Computed values

Crystal & Space group & Case & Theory & Remark & Computed electronic band gap [eV] \\
\hline
ordered CdS$_{0.5}$Se$_{0.5}$ & C2/m & +1.5% equibiaxial strain in (100) & WC & doubtful: the gap is so narrow that the bands may be crossed or inverted & 0.1 \\